First-principles data

MgCdSn₂P₄ in I4̄; hybrid DFT (HSE06); calculated band-gap energy 1.71 eV
TlCdRhCl6 in P312; optB88-vdW; heat of formation -1.10 eV/atom